Computed values

Task: estimate the HSE06 result for thallium cobalt trichloride in Pnma, #62.
Answer: calculated minimum vertical gap between the valence and conduction bands 3.43 eV and D_calc 5.11 g cm⁻³

Q: What does PBEsol give for cesium dicyanamide in P1, #1?
A: The calculated minimum vertical gap between the valence and conduction bands is 2.16 eV.

Q: What does HSE06 give for BaLu₂SnO₆ (barium lutetium tin oxide) in R3, #146?
A: The calculated minimum vertical gap between the valence and conduction bands is 5.17 eV, the calculated band gap with SOC is 5.12 eV, the D_calc is 8.18 g cm⁻³ and the energy above the convex hull of competing phases is 67 meV atom⁻¹.

Q: What does HSE06 give for KTlCl₂ (potassium thallium chloride) in R3̄m, #166?
A: The calculated minimum vertical gap between the valence and conduction bands is 4.67 eV.